| Compound | Case | Theory | Remark | Result |
|---|---|---|---|---|
| amorphous Si3N4 with 4.3×10¹⁴ cm⁻² NH2 and 4.3×10¹⁴ cm⁻² NH | tricarbonyl(cycloheptatriene)molybdenum adsorbed on a full inhibitor layer of acetic acid (bound by AcOH + NH2* → C2H3O2* + NH3; 4.3 per nm²), 1.16 nm² cell | r2SCAN+rVV10 | one patch of a glass that a learned potential made; the slab has a lower form | d_min(H_molecule–O_inhibitor) 2.34 Å; precursor Mo height relative to the top of the undisturbed layer (highest heavy atom) 1.8 Å; net Bader charge of the adsorbed molecule 0.00 e |
| amorphous SiO2 with 4.1 OH/nm² | bis(ethylcyclopentadienyl)ruthenium adsorbed on a full inhibitor layer of trimethoxy(phenyl)silane (bound by SiPh(OMe)3 + H* → SiC8H11O2* + CH4O; 2.1 per nm²), 1.45 nm² cell | r2SCAN+rVV10 | one patch of a glass that a learned potential made; the slab has a lower form | d_min(H_molecule–O_inhibitor) 2.29 Å; precursor Ru height relative to the top of the undisturbed layer (highest heavy atom) 0.3 Å; net Bader charge of the adsorbed molecule 0.02 e |
| amorphous Al2O3 with 7.2 OH/nm² | tetrakis(dimethylamido)hafnium adsorbed on a full inhibitor layer of ethanol (bound by EtOH + OH* → C2H5O* + H2O; 5.4 per nm²), 1.11 nm² cell | r2SCAN+rVV10 | one patch of a glass that a learned potential made; the slab has a lower form | d_min(H_molecule–O_inhibitor) 2.42 Å; precursor Hf height relative to the top of the undisturbed layer (highest heavy atom) 1.9 Å; net Bader charge of the adsorbed molecule 0.02 e |